Simulation summary

Pb₃Sn₂Se₂Te₃ [R3m, #160], (112̄0)-oriented surface, film thickness 8.8 Å; vdW-DF-cx (remark: doubtful: it includes the strain energy of another functional's geometry); γ_surf 0.47 J/m2
B2 ScAg, (110)-oriented surface, film thickness 14.4 Å; r2SCAN+rVV10 (remark: doubtful: it includes the strain energy of another functional's geometry); γ_surf 1.44 J/m2
Sr₅SSe₄ [I4/mmm, #139], (100)-oriented surface, film thickness 8.7 Å; hybrid DFT (HSE06); γ_surf 0.75 J/m2
K₅H₄F [Immm, #71], (100)-oriented surface, film thickness 3.9 Å; hybrid DFT (HSE06); γ_surf 0.28 J/m2
Pd₈AuIn₂ [C2/m, #12], (100)-oriented surface, film thickness 13.4 Å; hybrid DFT (HSE06) (remark: doubtful: it includes the strain energy of another functional's geometry); γ_surf 1.39 J/m2
Ca2SiS4 [Fddd], (001) surface, 11.2 Å film; PBEsol+D3(BJ)-ATM; γ_surf 0.63 J/m2
USiS [P4/nmm, #129], (100)-oriented surface, film thickness 9.3 Å; DFT-LDA (remark: doubtful: it includes the strain energy of another functional's geometry); γ_surf 1.84 J/m2
TiNb [P4/nmm, #129], (110)-oriented surface, film thickness 4.6 Å; DFT (r2SCAN); γ_surf 1.98 J/m2